Computed values

Ga4SiSb2Te (I-42m, no. 121)
functional: Boltzmann equation in r²SCAN+rVV10
fraction of the phonon thermal conductivity carried by interband tunneling at 300 K (r2SCAN BTE): 0.59 %
r2SCAN Boltzmann-transport lattice thermal conductivity anisotropy (highest/lowest direction) at 300 K: 1.17
lowest directional κL at 300 K (r2SCAN, phonon BTE): 11.92 W/(m K)
average frequency-normalised phonon linewidth at 300 K (Boltzmann transport, r2SCAN): 0.62 %
average κ_lat (r2SCAN+vdW, 300 K): 13.25 W/(m K)